Q: What does PBEsol give for a neutral B vacancy (V(B)) in UFe3B2 in P6/mmm (36 atoms per supercell, pure elements as reference)?
A: The formation energy E_f is 2.48 eV.

Q: What does MACE-MPA-0 (machine-learned potential) give for neutral antisite Sb on the Al sublattice (Sb(Al)) in ordered In0.5Al0.5Sb in P-4m2 (32 atoms per supercell, pure elements as reference)?
A: The formation energy E_f is 1.09 eV.

Task: estimate the HSE06 result for neutral antisite Y on the Pd sublattice (Y(Pd)) (next to 8 Pd and 4 Y) in LaYPd6 in P4/mmm (32 atoms per supercell, pure elements as reference) (remark: doubtful: it includes the strain energy of another functional's geometry).
Answer: formation energy E_f 0.85 eV

Q: What does HSE06 give for a neutral Zr vacancy (V(Zr)) (6-fold site) in Zr10CrSb4As in C2 (32 atoms per supercell, pure elements as reference) (remark: doubtful: it includes the strain energy of another functional's geometry)?
A: The formation energy E_f is 1.05 eV.

Q: What does HSE06 give for neutral antisite Ta on the Cu sublattice (Ta(Cu)) in TaIr2Cu in P4/mmm (32 atoms per supercell, pure elements as reference) (remark: doubtful: it includes the strain energy of another functional's geometry)?
A: The formation energy E_f is -0.21 eV.

Q: What does r2SCAN give for a neutral H interstitial in TlGeSbBr6 in P312 (27-atom cell, from the pure elements)?
A: The formation energy E_f is 2.24 eV.

Q: What does r2SCAN give for a neutral native Hf interstitial (Hf(i)) in CaHf3N4 in P63/mmc (48 atoms per supercell, pure elements as reference)?
A: The formation energy E_f is 7.68 eV.

Q: What does AM05 give for neutral antisite Hf on the Pt sublattice (Hf(Pt)) in Hf2Pt2AlSb in Fdd2 (24 atoms per supercell, pure elements as reference) (remark: doubtful: it includes the strain energy of another functional's geometry)?
A: The formation energy E_f is 6.46 eV.

Task: estimate the PBEsol result for a neutral O vacancy (V(O)) (site 2 of 8) in ordered Sr0.75Ca0.25SnO3 in Pm (40 atoms per supercell, pure elements as reference).
Answer: formation energy E_f 4.26 eV

Task: estimate the PBEsol result for a neutral Sb vacancy (V(Sb)) (site 3 of 3) in In2GaAl3Sb6 in P-4m2 (24 atoms per supercell, pure elements as reference).
Answer: formation energy E_f 2.68 eV

Q: What does PBEsol give for a neutral Sn vacancy (V(Sn)) (4-fold site) in tin sesquiselenide (Sn2Se3) in Cc (Se-rich limit, 30-atom supercell)?
A: The formation energy E_f is 0.62 eV.

Task: estimate the PBEsol result for neutral antisite Ga on the Si sublattice (Ga(Si)) (4-fold site) in La2Ni4GaSi3 in P-4m2 (30 atoms per supercell, pure elements as reference).
Answer: formation energy E_f 0.48 eV

Task: estimate the r2SCAN+SOC result for neutral antisite Nb on the Sc sublattice (Nb(Sc)) in ScNb2Rh9 in P4/mmm (48 atoms per supercell, pure elements as reference) (remark: doubtful: it includes the strain energy of another functional's geometry).
Answer: formation energy E_f 0.14 eV

Task: estimate the PBEsol result for a neutral Mo vacancy (V(Mo)) in MoNi3 in P63/mmc (Ni-rich limit, 24-atom supercell).
Answer: formation energy E_f 0.97 eV

Q: What does PET-MAD-S 1.6 (machine-learned potential) give for a neutral interstitial H atom (H(i)) in ordered Al0.5Ga0.5 in R-3m (Al-rich limit, 32-atom supercell under -1.5% (0001) biaxial strain ({111} of the parent cubic lattice))?
A: The formation energy E_f is 0.91 eV.

Task: estimate the mBEEF result for a neutral S vacancy (V(S)) (site 1 of 8) in a sheet of PtSnNb2S8 (36 atoms per supercell, pure elements as reference) (remark: doubtful: it includes the strain energy of another functional's geometry).
Answer: formation energy E_f 1.13 eV